We ran r2SCAN on cleavage through a sheet of Ga on Mo sites in the (100) plane of Mo (Im-3m) (2.52 Ga per nm² or 1 per 4 primitive cells of the plane, neutral cell, cut between atomic planes 1.58 Å apart, with Ga on the relaxed surface after cleaving) (remark: r2SCAN probably overstates the clean faces' magnetism) and found that its vacuum work function (of the face with Ga) is 3.8 eV. When a Si dangling bond with mixed back-bonding (two O, one Si) near SiO$_2$-covered Si(111) (1.4 Å into the amorphous SiO2 from interface 1, total charge 0, reaction: Si-H + H2O → Si-OH + H2) is calculated with r2SCAN + harmonic transition-state theory (remark: one path at one site in one model; only H's modes are counted; no tunnelling; not checked against measurements), the KIE (k$_H$/k$_D$) of the forward reaction at 125 °C is 4.3, the KIE (k$_H$/k$_D$) of the forward reaction at 400 °C is 2.6, the k$_H$/k$_D$ for the reverse reaction at 125 °C is 2.0 and the k$_H$/k$_D$ for the reverse reaction at 400 °C is 2.0. When aluminum-site antimony in rhombohedral AlLaO$_3$ (charge +2, atom: O with 1 Al at 1.93 Å, 1 Sb at 1.95 Å and 4 La at 2.54 to 3.04 Å, 1.9 Å from the defect) is calculated with PBEsol ΔSCF on r2SCAN geometries (remark: such values missed their lab check), the O 1s core-level shift relative to the perfect crystal is 1.09 eV. When the reaction Rh(acac)(cod)* → Rh(cod)* + acac* on Rh(211) (acac: acetylacetonate, cod: 1,5-cyclooctadiene) is calculated with r2SCAN+rVV10//rev-vdW-DF2 (remark: the same calculation in rev-vdW-DF2 missed its lab check; the barrier may be too low, as DFT didn't follow the whole path; the slab's lower magnetic state isn't used), the barrier height from the adsorbed reactant to the transition state is 0.29 eV and the transition-state energy referenced to the vapour-phase reactant is -3.96 eV. We ran r2SCAN on an O atom (bonded to 4 Zn; 2.85 Å from the defect) at an O vacancy holding one H (charge +1; as H on metal; the missing O was bonded to 3 In and 2 Zn; nearest metals Zn at 1.9 Å, In at 2.1 Å, In at 2.5 Å, In at 2.7 Å and Zn at 2.7 Å) in amorphous In-Zn oxide (In:Zn = 1:2) (remark: such values missed their lab check; a learned potential made the glass) and found that its ¹⁷O QCC (C_Q) is 1.65 MHz and its η (EFG) is 0.46. We ran PBEsol ΔSCF on r2SCAN+rVV10 geometries on a Cl atom (bonded to Ta; one of 3 alike) of intact adsorbed TaCl5 on amorphous HfO2 with 6.7 F per nm² (coverage 0.84 per nm²) (remark: not checked against measurements; one small patch, and a learned potential made the glass; the surface is metastable, as it has a lower form) and found that its core-level Cl 2p3/2 binding-energy shift relative to Cl bonded to Ta in gaseous TaCl$_5$, a mean over 5 such atoms is -0.47 eV. When an O atom (bonded to 1 In and 2 Zn; 3.88 Å from the defect) at an O vacancy holding two H (charge 0; as two H on metals; the missing O was bonded to 2 In and 1 Zn; nearest metals Zn at 2.0 Å, In at 2.1 Å, Zn at 2.9 Å, In at 3.1 Å and Zn at 3.4 Å) in amorphous indium gallium zinc oxide with an atomic ratio of In:Ga:Zn = 2:1:2 is calculated with HSE06 on r2SCAN geometries (remark: such values missed their lab check; a learned potential made the glass; includes a lasting rearrangement of the glass), the ¹⁷O QCC (C_Q) is 4.80 MHz. We ran ωB97M-V//r2SCAN+rVV10 on the etch reaction MgO(s) + 2 HCl(g) + CH3CN(g) → MgCl2(CH3CN)(g) + H2O(g) of bulk MgO (Fm-3m) (remark: only r2SCAN+rVV10 has a lab check's verdict) and found that its total reaction energy per atom removed is 0.39 eV.